Calculated properties

Cu2MnI4 (I-42m) was studied in r²SCAN, where its formation enthalpy equals -0.45 eV/atom.

Cr6O11 (P-1) was studied in r²SCANh, where its formation enthalpy equals -2.21 eV/atom.

Within revTPSS, YIn2Pb (P4/mmm) is found to have a formation enthalpy of -0.44 eV/atom.

Within r²SCAN, CdAl4As4S (R3m) is found to have a formation enthalpy of -0.68 eV/atom.